PET-OMAD-S (machine-learned potential) run on Ga₂BaSe₂Te₂ [Cccm] finished: enthalpy of formation = -0.90 eV per atom
r²SCAN run on K₃HCl₂ [P3̄m1] finished: static dielectric constant κ = 5.7
r²SCAN run on ordered Ga₀.₆Al₀.₄N [I4̄m2], P = 4 GPa finished: relative volume variation = -1.872 %
PET-MAD-S 1.6 (machine-learned potential) run on Y2TeS [R3m] finished: bulk modulus K = 73 GPa
r²SCAN run on Nb3Al [P4/mmm] finished: a = 3.396 Å, cell parameter along the c axis = 6.054 Å, mass density = 7.269 g cm⁻³, nearest-neighbor distance averaged over all atoms = 2.836 Å, avg. distance from Nb to its 8 NNs = 2.841 Å; vs observed: Nb3Al (Pm-3n): density 7.272 g/cm³ (X-ray)
optB88-vdW run on CaGeP₂ [I4̄2d] (remark: doubtful: it includes the strain energy of another functional's geometry) finished: enthalpy of formation = -0.58 eV per atom
r²SCAN run on ZrRb₂Br₆ [Fm3̄m] finished: V/N = 34.7 Å³ per atom
PBEsol run on Zr3TaSi4 [Pm] finished: bulk modulus K = 166 GPa